{"formula": "Sc2Ta3C4", "sg": "C2/m", "case": "(001) surface, 13.7 Å film", "xc": "r²SCAN", "surface energy γ [J/m2]": 1.76}
{"formula": "(010)-oriented Nb3WMo2 surface", "sg": "Cm", "case": "t_film = 8.0 Å", "xc": "PBEsol", "surface energy γ [J/m2]": 3.40}